Calculated properties

tetragonal BaTiO3 (P4mm), Se on O's site, on the 1b site with 2 Ti neighbours at a mean 2.05 Å; G0W0 from r²SCAN + r²SCAN relaxation energies (remark: the perfect host is probably unstable at 0 K; the host's gap is unsure; not converged with the cell's size; not checked against measurements); transition level above valence band (+4/+2) 0.99 eV
amorphous ternary oxide containing indium and gallium in a mole ratio of 1 to 1, In atom (bonded to 5 O at 2.01 to 2.45 Å), defect-free, quenched sample 7; LAK on r²SCAN geometries (remark: such values missed their lab check, which had only other elements; a learned potential made the glass); quadrupole coupling C_Q of ¹¹⁵In -276 MHz
amorphous ternary oxide containing gallium and zinc in a mole ratio of 1 to 2, Zn atom (bonded to 4 O at 1.94 to 2.02 Å) (the lower in coupling of 2 such), defect-free, quenched sample 7; r²SCAN with semicore states (remark: such values missed their lab check; a learned potential made the glass); quadrupole coupling C_Q of ⁶⁷Zn -15.3 MHz
a-InGaZnO (In:Ga:Zn = 4:2:3), O atom (bonded to 1 In, 1 Ga and 1 Zn; 2.96 Å from the defect) at an O vacancy (charge +2; the missing O was bonded to 2 In, 1 Ga and 1 Zn; nearest metals In at 2.1 Å, Zn at 2.3 Å, Ga at 2.5 Å, In at 2.7 Å and In at 3.4 Å); LAK on r²SCAN geometries (remark: such values missed their lab check; a learned potential made the glass); quadrupole coupling C_Q of ¹⁷O -5.02 MHz
amorphous Ta2O5 with 4.7 OH per nm², Al atom (in CH3Al; bonded to C, and to 3 O of the surface) of the adsorbed product of the step O-H* + O-AlMe2* → (O)2AlMe* + CH4 (earlier: AlMe3 monomer binds at O-H and loses Me as CH4), coverage 0.79 per nm²; PBEsol ΔSCF on r²SCAN+rVV10 geometries (remark: not checked against measurements; one small patch, and a learned potential made the glass; the surface is metastable, as it has a lower form; the product may have lower forms); core-level Al 2p3/2 binding-energy shift (relative to Al bonded to 3 C in gaseous AlMe3) -0.99 eV
Si(100)(2×1) with 0.5 ML OH and 0.5 ML H paired on each dimer, with OH confined to one side of the row, intact adsorbed imidazole, coverage 0.85 per nm²; r²SCAN on r²SCAN+rVV10 geometries (remark: the surface is metastable, as it has a lower form); shift of the vacuum level by the adsorbate (relative to the adsorbate-free surface) -0.43 eV
Zn-segregated Mo(110)/Ti(0001) coincidence interface, one solute atom per 1.05 nm², matched at 15:14 surface cells, rotated by 0.4°, Ti strained by 1.4% and -0.6%; r2SCAN meta-GGA (remark: not checked against measurements; an idealized interface, with no sites tried inside the Ti; the partner has distorted; may depend strongly on the coverage; the host has moments that may be an artifact); free-surface segregation energy from a substitutional site in bulk Mo (negative if bound) (solute on the Ti fracture surface) -0.63 eV
amorphous In-Ga-Zn oxide (In:Ga:Zn = 1:1:2), O atom (bonded to 2 In and 2 Zn; 3.34 Å from the defect) at an O vacancy (charge +2; the missing O was bonded to 1 In, 1 Ga and 1 Zn; nearest metals In at 2.2 Å, Ga at 2.3 Å, Zn at 2.4 Å, Zn at 3.2 Å and Zn at 3.3 Å); LAK on r²SCAN geometries (remark: such values missed their lab check; a learned potential made the glass); quadrupole coupling C_Q of ¹⁷O 2.48 MHz
O_i in the interface region of Al2O3 on As-terminated In0.5Ga0.5As(001), 8.6 Å into the In0.5Ga0.5As from interface 1, the upper As-terminated (001) face of In0.5Ga0.5As against Al2O3, bonded to 1 As + 1 Ga at charge 0, bonded to 2 Ga + 2 In at charge -2; HSE06 hybrid DFT (remark: one site in one model; one charge is only metastable; its depth differs with its charge; this method missed its lab check); transition level above valence band of In0.5Ga0.5As (0/-2) 1.10 eV; transition level below conduction band of In0.5Ga0.5As (0/-2) -0.58 eV; transition level above valence band of amorphous Al2O3 (0/-2) 5.15 eV; transition level below conduction band of amorphous Al2O3 (0/-2) 0.28 eV
a-InGaZnO (In:Ga:Zn = 2:1:2), In atom (neighbours O at 2.09, 2.18, 2.20, 2.22 and 2.33 Å; H at 1.81 Å; nearest metal Zn at 2.89 Å; 1.81 Å from the defect) at an O vacancy holding one H (charge +1; as H on metal; the missing O was bonded to 2 In and 1 Ga; nearest metals In at 2.0 Å, Ga at 2.0 Å, In at 2.1 Å, Ga at 3.2 Å and Zn at 3.6 Å); HSE06 on r²SCAN geometries (remark: such values missed their lab check, which had only other elements; a learned potential made the glass; includes a lasting rearrangement of the glass); quadrupole coupling C_Q of ¹¹⁵In 251 MHz; field-gradient asymmetry η 0.32
silicon vacancy at the molybdenum/silicon-terminated (103) face of MoSi2 in the C11b structure, ideal cut; DFT (PBEsol) (remark: the same calculation in r2SCAN missed its lab check on pure metals' adatoms; this ideal face wouldn't be stable in equilibrium); migration barrier (along [010]) 1.09 eV; migration barrier (across [010]) 1.95 eV
C5H5 adsorbed on the Si/Ti-terminated Ti5Si3(0001) surface, 1.44 nm² cell; rev-vdW-DF2 (remark: the surface itself rearranges; the program warned about an electronic state); work function (2.8 per nm²) 3.82 eV; mean Bader charge per adsorbate (2.8 per nm²) -0.70 e
Si2H6(ads) → SiH3SiH2(ads) + H(ads) on Si-terminated NbSi2(10-12), N(CH3)2-precovered at 3.9 nm⁻², 1.53 nm² cell; harmonic transition-state theory on RPBE//rev-vdW-DF2 (remark: the surface itself rearranges; the layer rearranges into a higher form than its reference, and a lower one may exist; an adsorbed state may be short-lived); log10 of the backward rate constant in s⁻¹ (300 °C, per site at unit coverages) 6.4
reaction Cu(P(CH3)3)(acac)* + H* → Cu(P(CH3)3)* + Hacac* on Al-terminated θ-CuAl2(001) precovered with 16.4 H per nm², 1.83 nm² cell, Hacac: acetylacetone (enol), acac: acetylacetonate; r²SCAN+rVV10//rev-vdW-DF2 (remark: the same calculation in rev-vdW-DF2 missed its lab check on clean surfaces' barriers; the surface itself rearranges; a bond is so stretched that an adsorbate may be little more than its pieces; the layer rearranges into a higher form than its reference, and a lower one may exist; an adsorbed state may be short-lived; it may split as it lands; the barrier may be far too high, as the path may not begin at the reactant's lowest pose; may include a further rebuilding of the surface; only an estimate, as no saddle converged); activation barrier from the separately adsorbed reactants 2.31 eV
the gas-phase ligand exchange SiH2F2 + SiH4 → SiH3F + SiH3F; PBE0-D3(BJ)//ωB97X-D3(BJ) (remark: not checked against measurements); activation enthalpy at 298 K (from separated reactants, singlet path) 155.1 kJ/mol
RuCl4 on Ru(0001) with 9.8 preadsorbed O atoms per nm², 1.02 nm² cell; rev-vdW-DF2; net Bader charge on the adsorbate -0.36 e; work function change on adsorption 0.12 eV; highest harmonic wavenumber of the adsorbate 360 cm-1
OH-terminated α-Al2O3(0001) with a bridging-OH coverage of 15.3 per nm², reaction O-H* + Mn(EtCp)2 → O-Mn(EtCp)* + EtCpH (first ligand exchange), 1.37 nm² cell; r²SCAN+rVV10 (remark: crowded by its periodic images); Bader charge of the reacting H atom at the transition state 0.45 e; Bader charge of the reacting Mn atom at the transition state 1.41 e
intermediate of the gas-phase protolysis Ru(Me-amd)2(CO)2 + HI → Ru(Me-amd)I(CO)2 + HMe-amd, singlet, whose only reacting bonds are the old Ru-N and the new H-N; HMe-amd: N,N'-dimethylacetamidine, Me-amd: N,N'-dimethylacetamidinate; PW6B95-D3(BJ)//ωB97X-D3(BJ) (remark: not checked against measurements); enthalpy at 298 K relative to the separated reactants -58.2 kJ/mol
reaction H2* + Cl* → HCl* + H* on Si-terminated MnP-type RhSi(011) (axes b < a < c) precovered with 8.8 Cl per nm², 1.58 nm² cell; RPBE//rev-vdW-DF2 (remark: not checked against measurements); reaction energy (each species adsorbed separately) -0.06 eV
SiH3SiHSiH3* on Co/Si-terminated CoSi(100) precovered with 3.4 CH2CHCH2/nm², 1.17 nm² cell; RPBE//rev-vdW-DF2 (remark: the same calculation in rev-vdW-DF2 missed its lab check on clean surfaces; the layer rearranges into a higher form than its reference, and a lower one may exist); formation energy (against SiH4(g) and H2(g)) 0.79 eV; change in adsorption energy from the clean surface (positive if weaker) 2.95 eV
reaction MoH2Cp2* → MoHCp2* + H* on Mo(110) precovered with 6.8 O per nm², 1.75 nm² cell; RPBE//rev-vdW-DF2 (remark: an adsorbate's ring lies on the surface, and has nearly left its metal); activation barrier from the adsorbed reactant 0.17 eV
tantalum mononitride (P-6m2, no. 187), vacancy-mediated migration of Be, on Ta's site, paired with a vacancy of Ta; r2SCAN meta-GGA (remark: a structure wasn't relaxed in its final electronic state); Bader charge of Be (in the lowest state) 1.72 e; magnetic moment of Be (in the lowest state) 0 μB; relaxation volume (in the lowest state) -6.2 Å³; shortest Be-N distance (in the lowest state) 1.72 Å
acac ligand detachment from Ir(acac)3* to give Ir(acac)2* + acac* on Ir(211) with Al preadsorbed at 4.4 × 10¹⁴ atoms/cm², 1.82 nm² cell, acac: acetylacetonate; optB88-vdW//rev-vdW-DF2 (remark: the same calculation in rev-vdW-DF2 missed its lab check on clean surfaces' barriers; DFT didn't follow the whole path); activation barrier from the adsorbed reactant 0.88 eV; energy of the transition state relative to the gas-phase reactant -2.15 eV
TiN (Fm-3m), free-standing 1.06 nm thick (100) film, 5 atomic layers, with 5.6 Cl atoms/nm² adsorbed in an ordered layer on the top face; RPBE on rescaled r²SCAN geometries; density of states at the Fermi level (per atom of the conductor) 0.487 states/(eV atom)
amorphous SiO2 with 4.1 OH per nm², band of the Si-O stretch of OH bonded to Si (mixed with the Si-O stretch of O bonded to Hf and Si; the higher in wavenumber of 2 such; one mode per cell) at the reacting site after the step O-H* + O-HfI3* → (O)2HfI2* + HI (earlier: HfI4 binds at O-H and loses I as HI), 1.5 nm² cell; DFT (PBEsol) (remark: one small patch, and a learned potential made the glass; the product may have lower forms); mean length of the stretching bonds 1.607 Å
vacancy-compensated Ba-doped Pca2₁ Hf0.75Zr0.25O2, Ba on 6.25% of cation sites and vacancies on 3.12% of O sites, stress-free, one quasi-random Hf23Zr7Ba2O62 cell, single domain, axis 1 the long one and 3 along the polarization as counted from fluorite; DFT-LDA (remark: not checked against measurements); piezoelectric constant e33 -1.69 C/m²; piezoelectric constant e31 -1.21 C/m²; piezoelectric constant e32 -1.78 C/m²; piezoelectric constant e15 -0.19 C/m²; piezoelectric constant e24 0.53 C/m²
the reaction IrCl(CO)3* → IrCl(CO)2* + CO* on Al/Ir-terminated IrAl(110) precovered with 15.6 Ir per nm², 1.02 nm² cell; RPBE//rev-vdW-DF2 (remark: the barrier may be far too high, as the path may not begin at the reactant's lowest pose); energy of the transition state relative to the gas-phase reactant -1.89 eV
a-InGaZnO (In:Ga:Zn = 3:2:1), O atom (bonded to 3 In and 1 Zn at 2.13 to 2.17 Å), defect-free, quenched sample 3; r²SCAN with semicore states (remark: such values missed their lab check; a learned potential made the glass); quadrupole coupling C_Q of ¹⁷O -2.41 MHz
4H-SiC:S (P63mc, [S] = 1.3×10²¹ cm⁻³, 2.78% of C sites), periodic array of neutral dopants, site beside 4 Si (hexagonal), at the undoped r2SCAN lattice, site symmetry m, no spin-orbit coupling; HSE06 on r²SCAN geometries (remark: not checked against measurements; another form is close in energy, and other methods may prefer it); shift of the valence band edge on doping (aligned at the host's cores) -0.064 eV; spectral weight kept by the valence band edge 98 %; share of the valence band edge on S 3.0 %
interstitial O near the interface of HfO2/SiO2 on Si(110), 1.6 Å into the amorphous HfO2 from interface 3, the second interface of SiO2 with HfO2, bonded to 2 Hf + 1 O at charge 0, bonded to 3 Hf at charge -2; HSE06 hybrid DFT (remark: one site in one model; the defect moves or rebonds away from this site); net spin moment (charge state -2) 0.00 μB; length of the O atom's shortest bond, to Hf (charge state -2) 2.033 Å; intrinsic atomic orbital (IAO) charge of the O atom (charge state -2) -0.77 e
SiHCl2 on silicon-terminated CoSi2(111) with a pre-existing N,N′-diisopropylacetamidinate (iPr-amd) coverage of 1.3 per nm², 1.49 nm² cell, iPr-amd: N,N'-diisopropylacetamidinate; optB88-vdW//rev-vdW-DF2 (remark: the same calculation in rev-vdW-DF2 missed its lab check on clean surfaces); formation energy (against HCl(g), SiH4(g) and H2(g)) -2.76 eV
W(100) slab, initially bare, with F surface coverage of 10.0 atoms per square nanometre, reaction HF(g) → F(surface) + 1/2 H2(g), 0.80 nm² cell; rev-vdW-DF2//r²SCAN+rVV10 (remark: r2SCAN+rVV10 missed its lab check; r2SCAN+rVV10's magnetism here may be an artefact); mean reaction energy (from zero up to this coverage) -1.77 eV